DFT results

Task: estimate the DFT-r2SCAN result for Cu2MgSiSe4 (Pmn21).
Answer: rms displacement along one axis at 298 K (Cu) 0.133 Å, rms displacement along one axis at 298 K (Mg) 0.124 Å, rms displacement along one axis at 298 K (Si) 0.093 Å and rms displacement along one axis at 298 K (Se) 0.102 Å